Simulation summary

We ran PBEsol on rhombohedral GST-124 (remark: doubtful) and found that its mean density of states in a window of roughly ±0.2 eV centred on E$_{F}$ is 0.309 states/eV per atom.
When Fe$_{3}$RhN (Pm$\bar{3}$m) (+0.8% biaxial strain in the (111) plane) is calculated with PBE, the mean density of states in a window of roughly ±0.2 eV centred on E$_{F}$ is 1.162 states/eV per atom, the spin polarization ratio near the Fermi energy is -7.40 % and the largest local magnetic moment (spin contribution) is 2.197 μB.
We ran r²SCAN on Hf$_{2}$SeTe$_{3}$ (Pm) (remark: doubtful) and found that its mean density of states in a window of roughly ±0.2 eV centred on E$_{F}$ is 0.070 states/eV per atom.
We ran PBE on PtAu (P4/mmm) (-1% biaxial strain in the (110) plane) and found that its mean density of states in a window of roughly ±0.2 eV centred on E$_{F}$ is 0.839 states/eV per atom, its average band velocity magnitude at E$_{F}$ is 4.737 10⁵ m/s, its E$_{strain}$ is 1.049 meV/atom and its average in-plane stress (σ$_{xx}$ + σ$_{yy}$)/2 (tensile > 0) is -1.115 GPa.
We ran r²SCAN on OsTcO6 (P4/mmm) (at 4 GPa) and found that its mean density of states in a window of roughly ±0.2 eV centred on E$_{F}$ is 0.278 states/eV per atom.
When RhCuAl$_{2}$ (P4/mmm) (on the lattice of NiCuAl2) is calculated with PBEsol, the mean density of states in a window of roughly ±0.2 eV centred on E$_{F}$ is 0.270 states/eV per atom and the average band velocity magnitude at E$_{F}$ is 7.482 10⁵ m/s.
When TaNb3C3 (R3m) (+0.5% biaxial strain in the (0001) plane) is calculated with PBEsol, the mean density of states in a window of roughly ±0.2 eV centred on E$_{F}$ is 0.367 states/eV per atom.
We ran PBE on SrAl$_{4}$ (I4/mmm) (remark: doubtful) and found that its mean density of states in a window of roughly ±0.2 eV centred on E$_{F}$ is 0.239 states/eV per atom.
When DyNbS$_{4}$ (I$\bar{4}$m2) is calculated with PBEsol, the mean density of states in a window of roughly ±0.2 eV centred on E$_{F}$ is 1.695 states/eV per atom, the spin polarization ratio near the Fermi energy is -94.55 % and the largest local magnetic moment (spin contribution) is 4.785 μB.
When orthorhombic ZnB4Ge (Pmmm) (under an applied pressure of 9 GPa) is calculated with LDA, the mean density of states in a window of roughly ±0.2 eV centred on E$_{F}$ is 0.175 states/eV per atom.
When Pd2Cu3 (P4/mmm) is calculated with SCAN (remark: doubtful), the mean density of states in a window of roughly ±0.2 eV centred on E$_{F}$ is 0.359 states/eV per atom.
We ran PBEsol on PdAuSn$_{8}$ (C222) (+0.8% uniaxial strain along [010]) and found that its mean density of states in a window of roughly ±0.2 eV centred on E$_{F}$ is 0.394 states/eV per atom, its E$_{strain}$ is 0.342 meV/atom and its σ (uniaxial, tension positive) is 0.470 GPa.
When Sn$_{2}$CGe (P3m1) (+2% uniaxial strain along [0001], other dimensions held) is calculated with AM05, the mean density of states in a window of roughly ±0.2 eV centred on E$_{F}$ is 0.223 states/eV per atom, the average band velocity magnitude at E$_{F}$ is 4.004 10⁵ m/s, the E$_{strain}$ is 4.385 meV/atom and the σ (uniaxial, tension positive) is 3.011 GPa.
We ran r²SCAN on TiZr$_{2}$HfSi$_{4}$ (Pmm2) and found that its mean density of states in a window of roughly ±0.2 eV centred on E$_{F}$ is 0.402 states/eV per atom.
We ran SCAN on MgCNi$_{3}$ (Pm$\bar{3}$m) and found that its mean density of states in a window of roughly ±0.2 eV centred on E$_{F}$ is 0.864 states/eV per atom.
We ran r²SCAN on fcc aluminium (at 6 GPa) and found that its mean density of states in a window of roughly ±0.2 eV centred on E$_{F}$ is 0.325 states/eV per atom, its average band velocity magnitude at E$_{F}$ is 15.60 10⁵ m/s and its melting point is 1471 K. In experiments on Al (Fm-3m) at ambient pressure, the melting point is 933.47 K (freezing point).
We ran r²SCAN on Fe3NiN (Pm-3m) and found that its mean density of states in a window of roughly ±0.2 eV centred on E$_{F}$ is 0.717 states/eV per atom, its spin polarization ratio near the Fermi energy is -71.79 % and its largest local magnetic moment (spin contribution) is 2.745 μB.
We ran PBE on NiAs-type chromium monoantimonide (P6$_{3}$/mmc) (+1% uniaxial strain along [11-20]) and found that its mean density of states in a window of roughly ±0.2 eV centred on E$_{F}$ is 0.552 states/eV per atom, its average band velocity magnitude at E$_{F}$ is 4.666 10⁵ m/s, its spin polarization ratio near the Fermi energy is 34.04 %, its largest local magnetic moment (spin contribution) is 2.861 μB, its E$_{strain}$ is 0.591 meV/atom and its σ (uniaxial, tension positive) is 0.907 GPa. Experiment gives unstrained CrSb (hexagonal, P63/mmc) an ordered moment of 2.7 μB (for Cr, neutron diffraction).
When Fe2Co3Ni2 (I4mm) (+1.2% uniaxial strain along [110]) is calculated with PBE, the mean density of states in a window of roughly ±0.2 eV centred on E$_{F}$ is 0.977 states/eV per atom, the spin polarization ratio near the Fermi energy is -60.56 %, the largest local magnetic moment (spin contribution) is 2.536 μB, the E$_{strain}$ is 0.468 meV/atom and the σ (uniaxial, tension positive) is 1.065 GPa.
We ran PBE+rVV10L on Au$_{4}$MnO$_{4}$ (I$\bar{4}$2m) and found that its mean density of states in a window of roughly ±0.2 eV centred on E$_{F}$ is 0.410 states/eV per atom, its spin polarization ratio near the Fermi energy is 59.88 % and its largest local magnetic moment (spin contribution) is 0.632 μB.
We ran PBE on Sc3V3Bi2 (Amm2) (at 0.5 GPa) (remark: doubtful) and found that its mean density of states in a window of roughly ±0.2 eV centred on E$_{F}$ is 1.173 states/eV per atom.
We ran PBE on CaLa$_{2}$Zr (P$\bar{3}$m1) and found that its mean density of states in a window of roughly ±0.2 eV centred on E$_{F}$ is 1.281 states/eV per atom and its average band velocity magnitude at E$_{F}$ is 2.575 10⁵ m/s.
When LuYZrTa (Pmm2) (-2.25% biaxial strain in the (001) plane, other dimensions held) is calculated with revTPSS, the mean density of states in a window of roughly ±0.2 eV centred on E$_{F}$ is 1.053 states/eV per atom and the average band velocity magnitude at E$_{F}$ is 2.482 10⁵ m/s.
When WC-type tantalum(III) nitride (at 12 GPa) is calculated with PBEsol, the mean density of states in a window of roughly ±0.2 eV centred on E$_{F}$ is 0.035 states/eV per atom.